Simulation summary

formula & symmetry & method & compression modulus [GPa] \\
\hline
Fe1 Ga2 & Pmmm & DFT (PBEsol) & 123 \\
AlSiS3 & P-31m & HISS & 80 \\